Computed values

Q: What does HSE06 give for the Fe_Ga–Vac_Ga pair in GaN (charge -3, spin 5/2, about C1 symmetry, nucleus: Ga with 4 N at 1.92 to 1.96 Å, 3.2 Å from the atom with the most spin, the lower in isotropic coupling's size of 2 such)?
A: The ⁶⁹Ga quadrupolar coupling constant CQ is -8.46 MHz, the asymmetry of the EFG tensor is 0.38, the spin-up minus spin-down electron count in the atom's Voronoi cell is 0.008 electrons, the PAW-sphere s spin population of the atom is 0.002 electrons, the p contribution to the site's PAW-sphere spin magnetisation is 0.005 electrons and the d-projected spin magnetization within the atom's PAW sphere is 0.003 electrons.

Q: What does r2SCAN on HSE06 geometries give for N on O's site in beta-Ga2O3 (C2/m) (charge +2, spin 1/2, on the O site with 3 Ga at a mean 1.91 Å, about C1 symmetry, nucleus: Ga with 5 O at 1.92 to 2.09 Å and 1 N at 2.10 Å, 2.1 Å from the atom with the most spin)?
A: The ⁶⁹Ga quadrupolar coupling constant CQ is -6.79 MHz and the spin-up minus spin-down electron count in the atom's Voronoi cell is -0.002 electrons.

Task: estimate the HSE06 result for the W_In–Vac_Ga pair in InGaZnO₄ (P2/m, monoclinic) (Ga and Zn ordered in rows, charge +2, spin 1, on the In site with 6 O at a mean 2.19 Å, about C1 symmetry, nucleus: Ga with 5 O at 1.82 to 2.16 Å, 2.16 Å from the atom with the most spin).
Answer: ⁶⁹Ga quadrupolar coupling constant CQ -16.7 MHz, asymmetry of the EFG tensor 0.56, spin-up minus spin-down electron count in the atom's Voronoi cell -0.005 electrons, PAW-sphere s spin population of the atom -0.003 electrons, p contribution to the site's PAW-sphere spin magnetisation -0.005 electrons and d-projected spin magnetization within the atom's PAW sphere 0.001 electrons